First-principles data

We ran r2SCAN on LaThNi4 [Cmmm, #65] and found that its magnetic moment per atom is 0.00 μB per atom. When ZrIr2Zn [Fm-3m, #225] is calculated with r2SCAN, the magnetic moment per atom is 0.00 μB per atom. When CdSnCl6 [R-3, #148] is calculated with r2SCAN+rVV10, the magnetic moment per atom is 0.00 μB per atom. We ran r2SCAN on MgAu8 [P-62m, #189] and found that its magnetic moment per atom is 0.00 μB per atom. We ran r2SCAN on Na10Li18Si7O28 [P1, #1] and found that its magnetic moment per atom is 0.00 μB per atom. When NaCl·H2O [Pmma, #51] is calculated with r2SCAN+rVV10, the magnetic moment per atom is 0.00 μB per atom. When AcBO3 [Pm-3m, #221] is calculated with r2SCAN, the magnetic moment per atom is 0.00 μB per atom. When Ag2BeCl4 [Fd-3m, #227] is calculated with r2SCAN+rVV10, the magnetic moment per atom is 0.00 μB per atom. When triclinic Sr2V2O7 is calculated with PBE0, the magnetic moment per atom is 0.00 μB per atom. When Y2HgS4 [Fd-3m, #227] is calculated with r2SCAN+rVV10, the magnetic moment per atom is 0.00 μB per atom. We ran vdW-DF-cx on ZrCl [R-3m] and found that its magnetic moment per atom is 0.00 μB per atom. When Th2AuGe3 [Imm2] is calculated with r2SCAN+rVV10, the magnetic moment per atom is 0.00 μB per atom. When RbNaMg2H6 [P4/mmm] is calculated with r2SCANh, the magnetic moment per atom is 0.00 μB per atom. We ran PBE on NiCuBe6 [P-6m2, #187] and found that its magnetic moment per atom is 0.00 μB per atom. When Li8HgCd3Cl16 [C2/m, #12] is calculated with r2SCAN+rVV10, the magnetic moment per atom is 0.00 μB per atom. When LiScMg2 [Fm-3m, #225] is calculated with r2SCAN, the magnetic moment per atom is 0.00 μB per atom.